Calculated properties

Th(TeO3)2 (space group P21/c) by r2SCAN+rVV10 → volume 15.4 Å³ per atom